DFT results

Q: What does ωB97M-V/SMD//B3LYP-D4 give for H₂O₂-mediated oxidation of the Ge–Ge bond of Ge(GeH₃)(SiH₃)(OH)-GeH₃ (a molecular model of SiGe) in water (concerted oxidation with 3 additional explicit waters, etchant concentration 1 mol L⁻¹) (remark: this method missed its lab check; a lower path may exist; ωB97M-V's barriers for Ge and SiGe are far above those from measured etch rates)?
A: The gas-phase electronic contribution to the activation free energy at 25 °C is 61.3 kJ/mol, the implicit-solvent correction to the activation free energy at 25 °C is 35.2 kJ/mol, the zero-point component ΔE_ZPE of the Gibbs activation energy at 25 °C is 0.2 kJ/mol, the thermal enthalpy term in the activation free energy at 25 °C is 0.7 kJ/mol and the -TΔS term in the Gibbs free energy barrier at 25 °C is 51.9 kJ/mol.

Task: estimate the ωB97M-V/SMD//B3LYP-D4 result for the cleavage of the Ge–O bond by H₃PO₄ in water for the Ge(OH)₃-OGe(OH)₃ cluster model of GeO₂ (6 extra explicit H2O, [etchant] = 1 M, associative pathway) (remark: this method missed its lab check; B3LYP-D4 and ωB97M-V disagree, so the saddle may be misplaced).
Answer: gas-phase electronic contribution to the activation free energy at 25 °C 30.7 kJ/mol, implicit-solvent correction to the activation free energy at 25 °C -81.1 kJ/mol, zero-point component ΔE_ZPE of the Gibbs activation energy at 25 °C 20.8 kJ/mol, thermal enthalpy term in the activation free energy at 25 °C -7.8 kJ/mol and -TΔS term in the Gibbs free energy barrier at 25 °C 77.9 kJ/mol

Q: What does ωB97M-V/SMD//B3LYP-D4 give for Si-Ge oxidation in SiH(GeH₃)(OH)-GeH₃ (cluster model for SiGe) by peroxyethanoic acid with added HF, aqueous (3 extra explicit H2O, preassociated etchant at 1 mol/L, multistep oxidation) (remark: this method missed its lab check; ωB97M-V's barriers for Ge and SiGe are far above those from measured etch rates)?
A: The gas-phase electronic contribution to the activation free energy at 25 °C is 7.0 kJ/mol, the implicit-solvent correction to the activation free energy at 25 °C is 17.8 kJ/mol, the zero-point component ΔE_ZPE of the Gibbs activation energy at 25 °C is -0.4 kJ/mol, the thermal enthalpy term in the activation free energy at 25 °C is -1.6 kJ/mol and the -TΔS term in the Gibbs free energy barrier at 25 °C is 58.6 kJ/mol.

Q: What does ωB97M-V/SMD//B3LYP-D4 give for oxidation by aqueous HO₂⁻ of the Si–H bond in silicon modeled as a SiH(SiH₃)₂–H cluster (multi-step oxidation in 1 M etchant, no added explicit water molecules) (remark: this method missed its lab check; probably too high, as this functional overestimates saddles with a long O-O bond; with so few waters the barrier may be far off)?
A: The gas-phase electronic contribution to the activation free energy at 25 °C is 78.8 kJ/mol, the implicit-solvent correction to the activation free energy at 25 °C is -5.6 kJ/mol, the zero-point component ΔE_ZPE of the Gibbs activation energy at 25 °C is -7.9 kJ/mol, the thermal enthalpy term in the activation free energy at 25 °C is 0.1 kJ/mol and the -TΔS term in the Gibbs free energy barrier at 25 °C is -1.5 kJ/mol.